r²SCAN predicts that W₃Co₃C (space group Fd3̄m) has a total magnetic moment per atom of 0.71 Bohr magnetons per atom.
r²SCAN gives Ba₁₂V₄O₁₉ (space group C2/m) (remark: the magnetic order is undecided) a total magnetic moment per atom of 0.11 Bohr magnetons per atom.
r²SCAN predicts that CaY₄Pt₃ (space group I4/mcm) has a total magnetic moment per atom of 0.00 Bohr magnetons per atom.
r²SCAN predicts that CsZr3Ta6N12 (space group P-31m) has a total magnetic moment per atom of 0.00 Bohr magnetons per atom.
r2SCAN+rVV10 predicts that Sn₃O₄F₄ (space group P2₁/c) has a total magnetic moment per atom of 0.00 Bohr magnetons per atom.
r2SCAN+rVV10 predicts that BeSi₄Te (space group P3m1) has a total magnetic moment per atom of 0.00 Bohr magnetons per atom.
HSE06 gives Mg₆V₂O₉ (space group P3̄1m) (remark: the magnetic order is undecided) a total magnetic moment per atom of 0.00 Bohr magnetons per atom.
r²SCAN gives W₂Pt₂C (space group R3̄m) a total magnetic moment per atom of 0.00 Bohr magnetons per atom.